DFT results

monoclinic AuCu4Al5 [Cm, #8], (010) slab, 8.2 Å thick film
functional: BLYP
vacuum work function: 4.13 eV

TaSnS2 [P63/mmc], (11-20) surface, 4.9 Å film
functional: GGA-PBEsol
vacuum work function: 4.47 eV